At the r²SCAN level, Al_Cd at the perfect screw dislocation in CdTe (space group F-43m) (Burgers vector 1/2⟨110⟩, line along ⟨110⟩, core structure: shuffle set, in the middle of a six-membered ring, one defect per 18.5 Å of line) shows a distance from Al to its nearest atom (in the bulk, charge +1) of 2.66 Å and a Löwdin charge of Al (in the bulk, charge +1) of 0.26 e.